{"formula": "otherwise Cl-covered Ge(001)-2×1", "case": "reaction H* + H* → H2(g) (recombinative desorption) at the two atoms of one dimer (Ge-H and Sn-H), 2.56 nm² cell", "xc": "HSE06-D3(BJ)//r2SCAN+rVV10", "remark": "r2SCAN+rVV10 missed its lab check on barriers; the surface rearranged as it relaxed", "barrier height [eV]": 1.78, "barrier for the back reaction of the adsorbed products [eV]": 0.99}
{"formula": "ScIr3Si7", "sg": "R-3c, no. 167", "case": "at the r2SCAN equilibrium geometry", "xc": "LAK + Boltzmann transport with a constant mean free path", "remark": "the same calculation in r2SCAN missed its lab check; its Fermi surface is small, so slight doping could change this greatly; the mean Hall coefficient's sign depends on the scattering that is assumed", "295 K ordinary Hall coeff. (low field, B along a, − for electrons, + for holes) [×10⁻¹⁰ m³/C]": -43.0, "ordinary weak-field Hall coefficient at 295 K with the field along the c axis (negative for electron-like carriers) [×10⁻¹⁰ m³/C]": -282, "direction-averaged ordinary low-field Hall coefficient R_H at 295 K (negative for electrons) [×10⁻¹⁰ m³/C]": -123}
{"formula": "second transition state in the aqueous cleavage of the Si-O bond of Si(OSiH3)2(CH3)-OSiH3 (a cluster model of a low-k organosilicate) by H2SO4", "case": "3 further explicit waters, etchant at 1 mol/L, its parts already together, associative path; at this point: Si-O breaks and H transfer", "xc": "B3LYP-D4/C-PCM", "Si–O(leaving group) distance [Å]": 2.273, "magnitude of the imaginary wavenumber [1/cm]": 85}
{"formula": "BN", "sg": "F-43m", "case": "Cu on B's site, charge -2", "xc": "GGA-PBEsol", "remark": "from a small supercell, whose images affect the defect strongly", "isotropic on-site force constant of Cu [eV/Å²]": 23.5}